We ran harmonic transition-state theory on rev-vdW-DF2 on the dissociation of adsorbed MoO2I into adsorbed MoO2 and I on Mo(110) (remark: this method missed its lab check on barriers; a bond is so stretched that an adsorbate may be little more than its pieces) and found that its log10(kf/s⁻¹) at 200 °C is 11.1, its log10(kf/s⁻¹) at 300 °C is 11.3 and its log10(kf/s⁻¹) at 400 °C is 11.4.
When the surface reaction Al(N(CH3)2)(CH3)(ads) → Al(CH3)(ads) + N(CH3)2(ads) on Al3Sc(111), Al/Sc-terminated is calculated with harmonic transition-state theory on optB88-vdW//rev-vdW-DF2 (remark: the same calculation in rev-vdW-DF2 missed its lab check on barriers; the saddle has no imaginary mode on a rigid slab), the log10(kf/s⁻¹) at 200 °C is 5.9, the log10(kf/s⁻¹) at 300 °C is 7.3, the log10(kf/s⁻¹) at 400 °C is 8.2 and the log10(k_rev/s⁻¹) at 300 °C, per site at unit coverages is 10.2.
When the reaction Ru(acac)* → Ru* + acac* on Ru(10-11) (acac: acetylacetonate) is calculated with harmonic transition-state theory on r²SCAN+rVV10//rev-vdW-DF2 (remark: the same calculation in rev-vdW-DF2 missed its lab check on barriers; close to its periodic image, so may depend on the cell's size; the barrier may be too low, as DFT didn't follow the whole path), the log10(kf/s⁻¹) at 200 °C is 5.3, the log10(kf/s⁻¹) at 300 °C is 6.5 and the log10(kf/s⁻¹) at 400 °C is 7.4.
We ran harmonic transition-state theory on r²SCAN+rVV10//rev-vdW-DF2 on the reaction SiH2OC(CH3)(CHC(CH3)(O))* → acac* + SiH2* on Sc/Si-terminated ScSi(010) (axes c < a < b) (acac: acetylacetonate) (remark: the same calculation in rev-vdW-DF2 missed its lab check on barriers; the program warned about an electronic state) and found that its log10(kf/s⁻¹) at 200 °C is 9.3, its log10(kf/s⁻¹) at 300 °C is 10.0, its log10(kf/s⁻¹) at 400 °C is 10.5 and its log10(k_rev/s⁻¹) at 300 °C, per site at unit coverages is 4.1.
When the dissociation of adsorbed HCO into adsorbed CH and O on Ir(111) is calculated with harmonic transition-state theory on RPBE//rev-vdW-DF2, the log10(kf/s⁻¹) at 200 °C is -3.2, the log10(kf/s⁻¹) at 300 °C is -0.4, the log10(kf/s⁻¹) at 400 °C is 1.6 and the log10(k_rev/s⁻¹) at 300 °C, per site at unit coverages is -1.4.
We ran harmonic transition-state theory on rev-vdW-DF2 on the reaction Al(C2H5)* + H* → Al* + C2H6* on Al-terminated γ-TiAl(110) (remark: this method missed its lab check on barriers) and found that its common logarithm of the rate constant of the forward reaction in s⁻¹ per site, at 200 °C and unit coverages is -9.3, its common logarithm of the rate constant of the forward reaction in s⁻¹ per site, at 300 °C and unit coverages is -5.3, its common logarithm of the rate constant of the forward reaction in s⁻¹ per site, at 400 °C and unit coverages is -2.6 and its log10(k_rev/s⁻¹) at 300 °C, per site at unit coverages is 1.6.
When CH3NC(CH3)NCH2* → CH3NC(CH3)NCH* + H* on Al/Co-terminated CoAl(110) is calculated with harmonic transition-state theory on optB88-vdW//rev-vdW-DF2 (remark: the same calculation in rev-vdW-DF2 missed its lab check on barriers), the log10(kf/s⁻¹) at 200 °C is 12.6, the log10(kf/s⁻¹) at 300 °C is 13.0, the log10(kf/s⁻¹) at 400 °C is 13.1, the log10(k_rev/s⁻¹) at 300 °C, per site at unit coverages is 7.1 and the base-10 logarithm of the reactive sticking coefficient at 300 °C is 0.0.
We ran harmonic transition-state theory on rev-vdW-DF2 on Cl atom transfer from adsorbed MoOCl4 to the Si-terminated (112) surface of tetragonal MoSi2, leaving MoOCl3* (remark: this method missed its lab check on barriers; the surface itself rearranges; the barrier may be too low, as DFT didn't follow the whole path; it probably has a faster way to split) and found that its log10(kf/s⁻¹) at 200 °C is 10.8, its log10(kf/s⁻¹) at 300 °C is 11.2, its log10(kf/s⁻¹) at 400 °C is 11.4, its log10(k_rev/s⁻¹) at 300 °C, per site at unit coverages is -0.6 and its base-10 logarithm of the reactive sticking coefficient at 300 °C is 0.0.
When CH2CCCHCHC* → CHCCCHCHC* + H* on Ni/Si-terminated NiSi(111) is calculated with harmonic transition-state theory on RPBE//rev-vdW-DF2, the log10(kf/s⁻¹) at 200 °C is -1.0, the log10(kf/s⁻¹) at 300 °C is 1.5, the log10(kf/s⁻¹) at 400 °C is 3.2 and the log10(k_rev/s⁻¹) at 300 °C, per site at unit coverages is 2.2.
We ran harmonic transition-state theory on RPBE//rev-vdW-DF2 on the reaction Ir(EtCp)* → Ir* + (EtCp)* on Si-terminated IrSi(011) (axes b < a < c) (remark: DFT didn't follow the whole path) and found that its log10(kf/s⁻¹) at 200 °C is -17.8, its log10(kf/s⁻¹) at 300 °C is -12.5, its log10(kf/s⁻¹) at 400 °C is -8.8 and its log10(k_rev/s⁻¹) at 300 °C, per site at unit coverages is 3.1.
When decomposition of adsorbed CH2NC to adsorbed CH2 and adsorbed CN on Al/Rh-terminated RhAl(110) is calculated with harmonic transition-state theory on rev-vdW-DF2 (remark: this method missed its lab check on barriers), the log10(kf/s⁻¹) at 200 °C is 6.7, the log10(kf/s⁻¹) at 300 °C is 7.9, the log10(kf/s⁻¹) at 400 °C is 8.7 and the log10(k_rev/s⁻¹) at 300 °C, per site at unit coverages is 6.2.
When C2H5* + O* → CH3CH* + OH* on Rh(211) is calculated with harmonic transition-state theory on RPBE//rev-vdW-DF2, the common logarithm of the rate constant of the forward reaction in s⁻¹ per site, at 200 °C and unit coverages is -2.9, the common logarithm of the rate constant of the forward reaction in s⁻¹ per site, at 300 °C and unit coverages is -0.3, the common logarithm of the rate constant of the forward reaction in s⁻¹ per site, at 400 °C and unit coverages is 1.6 and the log10(k_rev/s⁻¹) at 300 °C, per site at unit coverages is -3.0.
We ran harmonic transition-state theory on rev-vdW-DF2 on the dissociation of adsorbed CH2CHOH into adsorbed CH2COH and H on Ni(111) (remark: this method missed its lab check on barriers) and found that its log10(kf/s⁻¹) at 200 °C is 8.8, its log10(kf/s⁻¹) at 300 °C is 9.5, its log10(kf/s⁻¹) at 400 °C is 10.0, its log10(k_rev/s⁻¹) at 300 °C, per site at unit coverages is 7.8 and its base-10 logarithm of the reactive sticking coefficient at 300 °C is 0.0.
When the reaction CH2NH* → CH2* + NH* on N-terminated ε-TaN(10-11) is calculated with harmonic transition-state theory on rev-vdW-DF2 (remark: this method missed its lab check on barriers), the log10(kf/s⁻¹) at 200 °C is -0.5, the log10(kf/s⁻¹) at 300 °C is 1.9, the log10(kf/s⁻¹) at 400 °C is 3.7, the log10(k_rev/s⁻¹) at 300 °C, per site at unit coverages is -5.8 and the base-10 logarithm of the reactive sticking coefficient at 300 °C is 0.0.
When the reaction TaCp(CO)4* → Ta(CO)4* + (Cp)* on Al-terminated Al3Ta(110) is calculated with harmonic transition-state theory on r²SCAN+rVV10//rev-vdW-DF2 (remark: the same calculation in rev-vdW-DF2 missed its lab check on barriers), the log10(kf/s⁻¹) at 200 °C is 4.3, the log10(kf/s⁻¹) at 300 °C is 5.9, the log10(kf/s⁻¹) at 400 °C is 7.1, the log10(k_rev/s⁻¹) at 300 °C, per site at unit coverages is -4.4 and the base-10 logarithm of the reactive sticking coefficient at 300 °C is -4.6.
When SiH3CH3* → SiH2CH3* + H* on the Si-terminated NbSi2(10-12) surface is calculated with harmonic transition-state theory on RPBE//rev-vdW-DF2, the log10(kf/s⁻¹) at 200 °C is 13.0, the log10(kf/s⁻¹) at 300 °C is 13.1, the log10(kf/s⁻¹) at 400 °C is 13.1, the log10(k_rev/s⁻¹) at 300 °C, per site at unit coverages is 7.7 and the base-10 logarithm of the reactive sticking coefficient at 300 °C is -2.9.
When CH3C(CH2)N* + O* → CH3C(CH)N* + OH* on W(110) is calculated with harmonic transition-state theory on r²SCAN+rVV10//rev-vdW-DF2 (remark: the same calculation in rev-vdW-DF2 missed its lab check on barriers), the common logarithm of the rate constant of the forward reaction in s⁻¹ per site, at 200 °C and unit coverages is -0.2, the common logarithm of the rate constant of the forward reaction in s⁻¹ per site, at 300 °C and unit coverages is 2.1, the common logarithm of the rate constant of the forward reaction in s⁻¹ per site, at 400 °C and unit coverages is 3.8 and the log10(k_rev/s⁻¹) at 300 °C, per site at unit coverages is 8.6.
When the reaction Al(C2H5)(acac)* → Al(C2H5)* + acac* on Al/Ni-terminated NiAl(110) (acac: acetylacetonate) is calculated with harmonic transition-state theory on r²SCAN+rVV10//rev-vdW-DF2 (remark: the same calculation in rev-vdW-DF2 missed its lab check on barriers), the log10(kf/s⁻¹) at 200 °C is 0.3, the log10(kf/s⁻¹) at 300 °C is 2.6, the log10(kf/s⁻¹) at 400 °C is 4.1 and the log10(k_rev/s⁻¹) at 300 °C, per site at unit coverages is 9.4.
When the reaction Mo(NH)I* → MoNI* + H* on Mo/N-terminated β-Mo2N(001) is calculated with harmonic transition-state theory on RPBE//rev-vdW-DF2 (remark: the program warned about an electronic state), the log10(kf/s⁻¹) at 200 °C is 3.3, the log10(kf/s⁻¹) at 300 °C is 5.0, the log10(kf/s⁻¹) at 400 °C is 6.2 and the log10(k_rev/s⁻¹) at 300 °C, per site at unit coverages is 3.4.
We ran harmonic transition-state theory on r²SCAN+rVV10//rev-vdW-DF2 on CH3N(CH3)CH2CHN(CH3)CH3(ads) → CH3N(CH3)CH2CH(ads) + N(CH3)2(ads) on CoSi2(111) with Si termination (remark: the same calculation in rev-vdW-DF2 missed its lab check on barriers) and found that its log10(kf/s⁻¹) at 200 °C is 7.1, its log10(kf/s⁻¹) at 300 °C is 8.3, its log10(kf/s⁻¹) at 400 °C is 9.1 and its log10(k_rev/s⁻¹) at 300 °C, per site at unit coverages is -2.2.
We ran harmonic transition-state theory on r²SCAN+rVV10//rev-vdW-DF2 on MoO2Cl* → MoOCl* + O* on the Si-terminated Mo5Si3(110) surface (remark: the same calculation in rev-vdW-DF2 missed its lab check on barriers; the saddle has no imaginary mode on a rigid slab) and found that its log10(kf/s⁻¹) at 200 °C is 8.9, its log10(kf/s⁻¹) at 300 °C is 9.8, its log10(kf/s⁻¹) at 400 °C is 10.4 and its log10(k_rev/s⁻¹) at 300 °C, per site at unit coverages is 6.2.
When SiClI2* → SiI2* + Cl* on the Si-terminated Mo3Si(110) surface is calculated with harmonic transition-state theory on r²SCAN+rVV10//rev-vdW-DF2 (remark: the same calculation in rev-vdW-DF2 missed its lab check on barriers), the log10(kf/s⁻¹) at 200 °C is 5.3, the log10(kf/s⁻¹) at 300 °C is 6.6, the log10(kf/s⁻¹) at 400 °C is 7.5 and the log10(k_rev/s⁻¹) at 300 °C, per site at unit coverages is 9.0.